Computed values

HSE predicts that C2H6AlBr3Te [Pbcm] has a calculated minimum direct energy gap of 4.73 eV, a calculated band gap with SOC of 4.57 eV and a calculated minimum vertical band gap in the presence of SOC of 4.69 eV.
r2SCAN+rVV10 predicts that CsRbK2OI2 [I4mm] has a calculated minimum direct energy gap of 1.76 eV and a calculated band gap with SOC of 1.75 eV.
HSE gives LiUSn2S5 [Cmc21] a calculated minimum direct energy gap of 0.89 eV.
HSE gives Ag2ZnAuF6 [P-1] a calculated minimum direct energy gap of 2.41 eV and a calculated band gap with SOC of 2.16 eV.
HSE gives Al4Cr2O9 [P-3c1] a calculated minimum direct energy gap of 5.43 eV.
HSE gives Mg3Mn5O4(BO3)4 [P1] a calculated minimum direct energy gap of 2.18 eV.
HSE predicts that MnScInS3 [Cmcm] has a calculated minimum direct energy gap of 2.02 eV.
HSE gives MgMnTi2O6 [R3] a calculated minimum direct energy gap of 3.54 eV.
HSE predicts that Ag4BiF7 [C2/m] has a calculated minimum direct energy gap of 3.14 eV, a calculated band gap with SOC of 2.50 eV and a calculated minimum vertical band gap in the presence of SOC of 3.08 eV.
HSE predicts that C15H13ClO5 [P-1] has a calculated minimum direct energy gap of 3.25 eV and a calculated band gap with SOC of 3.22 eV.
HSE predicts that Ra2AmTaO6 [I4/m] has a calculated minimum direct energy gap of 3.20 eV.
HSE gives InVMo2O8 [P-3m1] a calculated minimum direct energy gap of 2.75 eV.
HSE gives Ra2ZnTeO6 [Fm-3m] a calculated minimum direct energy gap of 2.24 eV, a calculated band gap with SOC of 2.24 eV and a calculated minimum vertical band gap in the presence of SOC of 2.24 eV.
HSE gives Na3LiPa2S6 [C2/m] a calculated minimum direct energy gap of 2.17 eV.
HSE predicts that CaTiO3 (calcium titanate) [P4mm] has a calculated minimum direct energy gap of 4.48 eV and a calculated band gap with SOC of 3.76 eV. Experimentally, CaTiO3 (orthorhombic perovskite, Pnma) has a smallest direct gap of 3.5 eV (Gamma-Gamma, approximate). Experimentally, CaTiO3 (perovskite, Pnma) has a band gap of 3.56 eV.
r²SCAN gives KTlW2O8 [C2/c] a calculated minimum direct energy gap of 2.64 eV and a calculated band gap with SOC of 2.55 eV.
HSE predicts that Li2PbCeSe4 [P2/m] has a calculated minimum direct energy gap of 1.01 eV, a calculated band gap with SOC of 0.78 eV and a calculated minimum vertical band gap in the presence of SOC of 0.87 eV.
HSE gives Fe2RhCl8 [Cm] a calculated minimum direct energy gap of 1.39 eV.
HSE predicts that C20H22N2O [P1] has a calculated minimum direct energy gap of 4.31 eV and a calculated band gap with SOC of 4.31 eV.
r2SCAN+rVV10 predicts that Na2ZnHf2Se6 [C2/m] has a calculated minimum direct energy gap of 1.73 eV and a calculated band gap with SOC of 1.16 eV.
HSE predicts that Rb6H5I [C2/m] has a calculated minimum direct energy gap of 4.52 eV, a calculated band gap with SOC of 4.48 eV and a calculated minimum vertical band gap in the presence of SOC of 4.52 eV.
r2SCAN+rVV10 gives Ag2HgCl4 [I-4] a calculated minimum direct energy gap of 1.28 eV and a calculated band gap with SOC of 1.04 eV.
r²SCAN gives Cd6TiO8 [Fm-3m] a calculated minimum direct energy gap of 0.82 eV.
GW (G₀W₀@r2SCAN) gives Ba3SrO4 [Cmmm] a calculated minimum direct energy gap of 3.96 eV, a renormalisation factor Z at the valence-band maximum of 0.75, a Z(CBM) of 0.84, a calculated band gap with SOC of 3.87 eV and a calculated minimum vertical band gap in the presence of SOC of 3.87 eV.